DFT results

We ran r²SCAN+rVV10 on a surface Si atom (bonded to 3 Si, and to Al of the adsorbate; 0.2 Å below the adsorbate-free surface's top heavy atom) beside intact adsorbed AlMe2(OiPr) on bare (100)-oriented silicon surface with asymmetric dimers in a primitive (2×2) pattern (coverage 0.85 per nm²) (remark: at best metastable, as a reacted form is lower) and found that its smallest bonded Si–Si distance is 2.35 Å, its longest Si–Si bond is 2.41 Å and its length of the Si-Al bond to the adsorbed species is 2.51 Å.